DFT results

Cs4ZnP2 (space group #166), under biaxial strain of -1.6% in the (0001) plane
functional: HSE06
computed energy gap: 1.57 eV

ordered Ta0.5Nb0.5CoGe (space group #115)
functional: SevenNet-0 (machine-learned potential)
volume: 15.9 Å³/atom

SrSiO3 (space group Pm-3m), -1.6% uniaxial strain along [110]
functional: PBEsol
remark: without LO-TO splitting
maximum zone-center phonon frequency (no LO-TO splitting): 661 cm⁻¹

Sr6PbO8 (space group #225)
functional: PBEsol
νH: 0.256
speed of sound (longitudinal, polycrystalline): 5.304 km/s
speed of sound (shear waves, polycrystal): 3.037 km/s
elastic Debye temperature θD: 387.7 K

Heusler Fe2MnGa
functional: rMS-RPBEl
remark: not the ground state
DOS near EF (about ±0.2 eV): 1.391 states/eV per atom
mean Fermi velocity ⟨vF⟩: 1.717 10⁵ m/s
spin polarization ratio near the Fermi energy: -26.89 %
largest atomic spin magnetic moment: 2.109 μ_B

ordered Sc0.5In0.5N (space group #166), (0001) in-plane biaxial strain of +2.4%, no out-of-plane cell relaxation
functional: PBEsol
computed energy gap: 1.80 eV

ZnBi2ZrO6 (space group #146)
functional: TM
conduction-band effective mass: 0.71 mₑ

Ru2Al3 (space group #164)
functional: r2SCAN
formation energy per atom: -0.49 eV atom⁻¹

Hf3S (space group R-3c)
functional: r2SCAN
DOS near EF (about ±0.2 eV): 0.620 states/eV per atom

Pd3In (space group #221), uniaxial [110] strain of +1.6%
functional: PBEsol
computed energy gap: 0.00 eV

RhNiCuGa (space group #216)
functional: AM05
computed energy gap: 0.00 eV

NbW2Au3 (space group #123)
functional: PBEsol
lowest optical-branch frequency at the BZ center (negative for an imaginary mode): 60.99 cm⁻¹